With PET-OMat-S+D3(BJ) (machine-learned potential), we obtain for Zn5Se3Te2 [R3m] (remark: without LO-TO splitting) a highest optical phonon frequency at Γ of 235 cm⁻¹.
Calculations on a two-dimensional crystal of NbW2S4Te2 [Cm] (1 ML) with rVV10 yield a cleavage energy of 0.49 J/m^2.
With r2SCAN meta-GGA, we obtain for Mo3Zn2N (001) [P4_132] (d_slab = 10.1 Å) a specific surface energy of 2.52 J/m^2.
Calculations on the (110) surface of PtIn5 [I4/mcm] (10.5 Å film) with r2SCAN meta-GGA yield a mean density of states in a window of roughly ±0.2 eV centred on EF of 0.482 states/eV per atom.